Computed values

* amorphous In-Ga-Zn oxide (In:Ga:Zn = 3:1:1), O atom (neighbours In at 2.07 Å (which has 5 O), In at 2.10 Å (6 O), In at 2.10 Å (5 O)), defect-free, quenched sample 5, 1 eV broadening, energy scale calibrated to ZnO's measured peak: LAK with a full core hole on r2SCAN geometries (remark: such values missed their lab check; a learned potential made the glass) oxygen K-edge absorption peak energy (5th of 5 peaks) 545.7 eV
* amorphous 1:3:2 indium-gallium-zinc oxide, O atom (neighbours Ga at 1.92 Å (which has 4 O), Ga at 1.97 Å (4 O), In at 2.18 Å (5 O); 2.51 Å from the defect) at an O vacancy (charge +2; the missing O was bonded to 1 In and 2 Ga; nearest metals Ga at 2.3 Å, In at 2.3 Å, Ga at 2.8 Å, Ga at 3.2 Å and Ga at 3.2 Å), broadening = 1 eV, energy calibrated to expt. ZnO peak: r2SCAN with half a core hole (remark: such values missed their lab check; a learned potential made the glass) oxygen K-edge absorption peak energy (5th of 5 peaks) 543.5 eV
* amorphous 5:1:3 indium-gallium-zinc oxide, O atom (neighbours Zn at 1.90 Å (which has 4 O), In at 2.07 Å (5 O), In at 2.11 Å (5 O); 2.89 Å from the defect) at an O vacancy (charge +2; the missing O was bonded to 3 In and 1 Zn; nearest metals Zn at 2.1 Å, In at 2.5 Å, In at 2.6 Å, In at 2.8 Å and Zn at 3.1 Å), broadening = 1 eV, energy calibrated to expt. ZnO peak: r2SCAN with a full core hole (remark: such values missed their lab check; a learned potential made the glass; includes a lasting rearrangement of the glass) oxygen K-edge absorption peak energy (5th of 6 peaks) 540.4 eV, oxygen K-edge absorption peak energy (6th of 6 peaks) 544.3 eV
* amorphous In-Zn mixed oxide with a molar In-to-Zn ratio of 2:1, O atom (neighbours Zn at 1.92 Å (which has 4 O), Zn at 2.02 Å (5 O), In at 2.15 Å (5 O), In at 2.23 Å (6 O)), quenched structure 7, no defects, broadening of 1 eV, energy axis shifted so the ZnO peak matches experiment: r2SCAN with a full core hole (remark: such values missed their lab check; a learned potential made the glass) oxygen K-edge absorption peak energy (5th of 5 peaks) 544.2 eV
* low-density amorphous InGaZnO4 (5.53 g/cm³), O atom (of a hydroxyl; neighbours In at 2.06 Å (which has 5 O), In at 2.10 Å (6 O); H at 0.988 Å; 0.99 Å from the defect) at interstitial H (charge +1; as a hydroxyl; nearest metals In at 2.6 Å, In at 2.6 Å, Ga at 2.8 Å, Zn at 3.1 Å and In at 3.1 Å), broadening = 1 eV, energy calibrated to expt. ZnO peak: LAK with a full core hole on r2SCAN geometries (remark: such values missed their lab check; a learned potential made the glass; includes a lasting rearrangement of the glass) oxygen K-edge absorption peak energy (5th of 5 peaks) 546.8 eV
* amorphous In-Ga mixed oxide with a molar In-to-Ga ratio of 3:1, O atom (neighbours In at 2.06 Å (which has 5 O), In at 2.09 Å (4 O), In at 2.14 Å (6 O); 3.53 Å from the defect) at an O vacancy (charge +2; the missing O was bonded to 3 In; nearest metals In at 2.5 Å, In at 2.6 Å, In at 2.9 Å, Ga at 3.1 Å and In at 3.2 Å), broadening = 1 eV, energy calibrated to expt. ZnO peak: LAK with a full core hole on r2SCAN geometries (remark: such values missed their lab check; a learned potential made the glass; includes a lasting rearrangement of the glass) oxygen K-edge absorption peak energy (5th of 5 peaks) 546.5 eV
* amorphous 3:1:2 indium-gallium-zinc oxide, O atom (neighbours Zn at 2.04 Å (which has 5 O), In at 2.10 Å (5 O), In at 2.18 Å (5 O), In at 2.28 Å (5 O); 2.36 Å from the defect) at an O vacancy (charge +2; the missing O was bonded to 4 In; nearest metals In at 2.3 Å, In at 2.4 Å, In at 2.5 Å, In at 2.6 Å and Ga at 3.5 Å), broadening = 1 eV, energy calibrated to expt. ZnO peak: LAK with a full core hole on r2SCAN geometries (remark: such values missed their lab check; a learned potential made the glass) oxygen K-edge absorption peak energy (5th of 5 peaks) 545.7 eV